Calculated properties

| crystal | case | functional | remark | result |
|---|---|---|---|---|
| Si(111), with one H on each top Si atom | etch step (*Si)SiI3 + HI(g) → *SiH + SiI4(g) (HI breaking the last Si-Si back bond), 1.15 nm² cell | rev-vdW-DF2//r²SCAN+rVV10 | not checked against measurements | adsorption energy before reaction (negative if bound) -0.27 eV; reaction energy (from the separated reactants to the separated products) -0.20 eV |
| β-Si$_3$N$_4$(0001) surface with 6.0 NH$_2$ groups and 6.0 NH groups per nm² | etch step (*N)2(*NH)Si(OCH3) + HF(g) → (*N)2SiF(OCH3)···*NH2 (HF adding across the Si-N back bond (to *NH)), 1.50 nm² cell | rev-vdW-DF2//r²SCAN+rVV10 | not checked against measurements | adsorption energy before reaction (negative if bound) -0.81 eV |
| C(110):H diamond | reaction SiH3(g) + H* → SiH4(g) (abstraction by a radical) at a surface C atom, 1.07 nm² cell | HSE06-D3(BJ)//r²SCAN+rVV10 with a ωB97M-V cluster correction | not checked against measurements | adsorption energy before reaction (negative if bound) -0.25 eV; reaction energy (from the separated reactants to the separated products) 0.26 eV; reaction energy (from the separated reactants to the adsorbed products, before desorption) -0.04 eV; desorption energy of the gaseous product 0.30 eV |
| α-cristobalite SiO$_2$(101) surface with 4.9 NH$_2$ groups per nm² | etch step (*O)3Si(NH2) + HF(g) → (*O)2SiF(NH2) + *OH (HF breaking the Si-O back bond), 1.63 nm² cell | rev-vdW-DF2//r²SCAN+rVV10 | not checked against measurements; the surface is metastable, as it has a lower form | adsorption energy before reaction (negative if bound) -0.65 eV; reaction energy (from the separated reactants to the product) 0.25 eV; reaction energy (from the separated reactants to the product, at the best site found) -0.47 eV |
| F-covered monoclinic HfO$_2$(-111), 18.3 F atoms/nm² | ligand transfer F* + SiH4 → H* + SiH3F, which hands H to a top Hf atom (originally bonded to 5 F and 3 O), 1.31 nm² cell | HSE06-D3(BJ)//r²SCAN+rVV10 | not checked against measurements; the starting site has a lower form; the surface is metastable, as it has a lower form | adsorption energy before reaction (negative if bound) -0.34 eV; reaction energy (from the separated reactants to the adsorbed products, before desorption) 0.67 eV; reaction energy (from the separated reactants to the separated products, in the surface's lowest form found) 0.52 eV |
| clean Cu$_2$O(111) | etch step CH2F2(g) → CH2F (on 1 Cu) + F (on 1 Cu), with the surface's Cu-Cu and Cu-Cu formed (CH2F2 breaking its C-F bond), 1.24 nm² cell | RPBE//r²SCAN+rVV10 | not checked against measurements; the surface is metastable, as it has a lower form | adsorption energy before reaction (negative if bound) 0.14 eV; reaction energy (from the separated reactants to the product) 0.91 eV |
| H-covered InN(000-1) | reaction H(g) + H* → H2(g) (abstraction by a radical) at a surface N atom, H on three top atoms in four, 1.30 nm² cell | HSE06-D3(BJ)//r²SCAN+rVV10 | not checked against measurements | adsorption energy before reaction (negative if bound) -0.01 eV; reaction energy (from the separated reactants to the separated products) 0.26 eV; reaction energy (from the separated reactants to the adsorbed products, before desorption) 0.17 eV; desorption energy of the gaseous product 0.09 eV |
| Ge(111), with one H on each top Ge atom | etch step (*Ge)GeHCl2 + HCl(g) → *GeH + GeHCl3(g) (HCl breaking the last Ge-Ge back bond), 1.25 nm² cell | RPBE//r²SCAN+rVV10 | not checked against measurements | adsorption energy before reaction (negative if bound) 0.03 eV; reaction energy (from the separated reactants to the separated products) -0.26 eV; reaction energy (from the separated reactants to the adsorbed products, before desorption) -0.09 eV; desorption energy of the gaseous product -0.17 eV |
| CoCl2(10-14) with one added CoCl2 unit | ligand transfer Cl* + Hacac → acac* + HCl, which hands acac to the added Co atom (originally bonded to 4 Cl), 1.49 nm² cell | HSE06-D3(BJ)//r²SCAN+rVV10 | not checked against measurements | adsorption energy before reaction (negative if bound) -1.45 eV; reaction energy (from the separated reactants to the separated products) -0.61 eV; reaction energy (from the separated reactants to the adsorbed products, before desorption) -0.92 eV; desorption energy of the gaseous product 0.31 eV |
| bare α-Al2O3(0001) | reaction SiH2(NHtBu)2 → SiH2(NHtBu)* + NHtBu* (dissociative adsorption), 1.37 nm² cell | r²SCAN+rVV10 | not checked against measurements; includes a rearrangement of the surface; that state lies past the path's highest saddle | adsorption energy before reaction (negative if bound) -3.23 eV |
| TiN(111) where the next N layer is entirely NH | reaction N-H* + AlCl3 → N-AlCl2* + HCl (first ligand exchange), 0.93 nm² cell | r²SCAN+rVV10 | not checked against measurements | adsorption energy before reaction (negative if bound) -2.04 eV; reaction energy (from the separated reactants to the separated products) -0.85 eV; reaction energy (from the separated reactants to the adsorbed products, before desorption) -1.28 eV; desorption energy of the gaseous product 0.43 eV |
| H/Si$_{0.5}$Ge$_{0.5}$(100)-(2×1) at a coverage of one H on each dimer atom | etch step H2O2(g) → H2O (near the surface, with no covalent bond to it) + O (on the site's neighbour Si and a further Si), with the surface's Si-Si parted (the first reaction of H2O2 near the Ge-Si back bond of (*Ge)(*Si)(*SiH)GeH), near the site: one Si that starts bonded to Si at 2.34, Si at 2.36, Si at 2.39 and Ge at 2.40 Å, 1.22 nm² cell | HSE06-D3(BJ)//r²SCAN+rVV10 | not checked against measurements; one random arrangement of the alloy | adsorption energy before reaction (negative if bound) -0.27 eV; reaction energy (from the separated reactants to the product) -4.78 eV |
| (110) surface of CuCl | ligand transfer Cl* + Sn(acac)2 → acac* + SnCl(acac), which hands acac to a top Cu atom (originally bonded to 3 Cl), 1.60 nm² cell | rev-vdW-DF2//r²SCAN+rVV10 | not checked against measurements; the whole slab distorted, so it may not be the real surface | adsorption energy before reaction (negative if bound) -1.01 eV; reaction energy (from the separated reactants to the adsorbed products, before desorption) -0.35 eV; reaction energy (from the separated reactants to the separated products, in the surface's lowest form found) 0.24 eV |
| clean GaAs(110) surface under −3.0% in-plane strain | reaction Ga(CH3)3(g) → Ga(CH3)2* + CH3* (dissociative adsorption; Ga(CH3)2 goes to the As atom and CH3 to the Ga atom) at two bonded surface atoms (bare Ga and bare As), 1.27 nm² cell | rev-vdW-DF2//r²SCAN+rVV10 | not checked against measurements | adsorption energy before reaction (negative if bound) -0.70 eV; reaction energy (from the separated reactants to the product) -1.06 eV |
| (0001) surface of LaF$_3$ | ligand transfer F* + TiBr4 → Br* + TiFBr3, which hands Br to a top La atom (originally bonded to 9 F), 1.33 nm² cell | rev-vdW-DF2//r²SCAN+rVV10 | not checked against measurements | adsorption energy before reaction (negative if bound) -0.95 eV |